| compound | system | method | remark | result |
|---|---|---|---|---|
| Br elimination from adsorbed SiH2Br2 to adsorbed SiH2Br on Si-terminated ZrSi2(021) (lattice axes c < a < b) | - | harmonic transition-state theory on rev-vdW-DF2 | this method missed its lab check on barriers; the saddle is mainly another motion than the bond's breaking | log10 of the forward rate constant in s⁻¹ at 200 °C 10.5; log10 of the forward rate constant in s⁻¹ at 300 °C 10.8; log10 of the forward rate constant in s⁻¹ at 400 °C 11.1; 300 °C reverse rate constant per site at unit coverages, log10(k/s⁻¹) -3.7; log10 of the reaction probability per gas-surface collision at 300 °C -1.5 |
| the reaction SiHCl3* → SiCl3* + H* on Co/Si-terminated CoSi(100) precovered with 20.5 Co per nm² | 1.17 nm² cell | harmonic transition-state theory on optB88-vdW//rev-vdW-DF2 | the same calculation in rev-vdW-DF2 missed its lab check on clean surfaces' barriers; it may split as it lands; the path may rise further; only an estimate, as no saddle converged; may be too fast, as any rise to the separated fragments isn't counted; further bonds break past the saddle | log10 of the forward rate constant in s⁻¹ at 200 °C 7.7; log10 of the forward rate constant in s⁻¹ at 300 °C 8.4; log10 of the forward rate constant in s⁻¹ at 400 °C 8.9 |